At the RPBE level, Cd3ZnTe2Se2 in Cmm2 (remark: doubtful: it includes the strain energy of another functional's geometry) shows a ΔE_mix vs. P-43m Cd3ZnTe4 and P-43m Cd3ZnSe4 of 14.78 meV/atom.